corundum (Al$_2$O$_3$), $\mathrm{Mo_{Al}}$ defect, charge +1, spin 1, about C1 symmetry, nucleus: Al with 6 O at 1.85 to 1.97 Å, 3.28 Å from the atom with the most spin | DFT-HSE06 (remark: the isotropic part lacks core polarization) | ²⁷Al isotropic hyperfine coupling constant 9.68 MHz | b(²⁷Al) = (A$_∥$ − A$_{iso}$)/2 0.98 MHz
wurtzite AlN with 8.33% Zn and 8.33% Hf on the cation sublattice, (0001)-oriented film at +2% epitaxial strain, biaxial, one Al$_{40}$Zn$_4$Hf$_4$N$_{48}$ special quasirandom structure, uniform switching through the hexagonal layered (h-BN-type) phase | r²SCAN+rVV10 | transition-state cell volume normalized per cation site 19.87 Å³ | saddle-point c/a ratio 1.369 | calculated energy band gap (at the transition state) 2.57 eV
the second transition state in the aqueous cleavage of the Si-O bond of Si(CH2OH)(OH)2-OSiH3 (a cluster model of a low-k film or a silane's monolayer) by acid hydrolysis with H3O⁺, 3 further explicit waters, etchant at 1 mol/L, associative path; at this point: Si-O breaks and H transfer | ωB97M-V/SMD//B3LYP-D4 | Si-O WBO (bond to leaving group) 0.31 | intrinsic atomic orbital (IAO) charge on the Si center 1.79 e | IAO atomic charge on the departing O atom -0.84 e
gaseous ZrCl4(CO), name: carbonyltetrachlorozirconium | binary-encounter-Bethe (BEB) theory on G0W0 levels//ωB97X-D3(BJ) (remark: not checked against measurements) | total electron ionization cross section at 100 eV 19.6 Å² | total electron ionization cross section at 200 eV 15.4 Å² | total electron ionization cross section at 500 eV 8.96 Å² | total electron ionization cross section at 1000 eV 5.41 Å²
amorphous indium gallium oxide with an atomic In:Ga ratio of 3:1, In atom (bonded to 5 O at 2.07 to 2.21 Å), pristine, quenched model 5 | HSE06 on r²SCAN geometries (remark: such values missed their lab check, which had only other elements; a learned potential made the glass; the sign means little, as η is near 1) | ¹¹⁵In C_Q -249 MHz
aniline adsorbed on Si(100)-(2×1), with one Br on each dimer atom, coverage 0.85 per nm², intact | r²SCAN+rVV10 (remark: not checked against measurements) | adsorbate binding energy E$_b$ (more negative = stronger binding) -0.47 eV
cluster of 4 Fe atoms on a single layer of 1T-HfS$_2$, lowest in energy among the heaped or upright isomers | r²SCAN+rVV10 | shortest Fe-Fe bond length in the cluster 2.29 Å | shortest bond length to surface S 2.24 Å | overall charge state of the cluster from Bader charge analysis 1.52 e | m$_s$ of the cluster (Hirshfeld, net) 11.6 Bohr magnetons | E$_{adh}$, frozen free-cluster reference (positive = bound) 5.69 eV
pristine monoclinic HfO$_2$(001), reacted iPrOH (split into C3H7O (on Hf) and H (on O)), surface coverage 0.95 nm⁻² | r²SCAN on r²SCAN+rVV10 geometries (remark: the surface is metastable, as it has a lower form; other products may be lower) | adsorbate-induced VL shift vs. the surface before adsorption -0.37 eV
antipolar orthorhombic Pbca HfO$_2$ with a praseodymium cation fraction of 12.5% and a compensating oxygen-vacancy concentration of 3.12% of O sites, relaxed lattice parameters and positions (zero stress), one Hf$_{28}$Pr$_4$O$_{62}$ SQS, no configurational averaging | r²SCAN+rVV10 (remark: not checked against measurements; 4f levels left out) | calculated energy band gap (counting any defect levels) 4.47 eV
bare Ta(110), C atom (in C2H5N; bonded to 2 H and N, and to 2 Ta of the surface) of reacted SiMe2(NMe2)2 (split into C4H12NSi (on Ta), C2H5N (on Ta) and H (on Ta)), coverage 0.81 per nm² | r²SCAN ΔSCF on r²SCAN+rVV10 geometries (remark: its lab check passed, but had no case like this; other products may be lower) | C 1s binding energy (referenced to the Fermi level, calibrated to one measured line) 284.81 eV
an O vacancy with added H and F near the interface of orthorhombic Hf0.5Zr0.5O2(100) on amorphous SiO2, 0.3 Å into the orthorhombic Hf0.5Zr0.5O2 from interface 1 | HISS (remark: one site in one model; shallow levels aren't counted) | most stable charge state for E$_F$ at the valence band maximum of orthorhombic Hf$_{0.5}$Zr$_{0.5}$O$_2$ 2 e | lowest-formation-energy charge state at the CBM of orthorhombic Hf$_{0.5}$Zr$_{0.5}$O$_2$ -2 e
nitrogen-on-oxygen substitutional defect in amorphous indium-gallium-zinc oxide (In:Ga:Zn molar ratio of 4:1:1), O site, d(In–O) = 2.04, 2.09, 2.12 Å in the defect-free cell | DFT-r2SCAN (remark: a learned potential made the glass; not checked against measurements, and a related check on crystals missed; one site in one model) | transition level ε(+1/-1) measured from the VBM 1.22 eV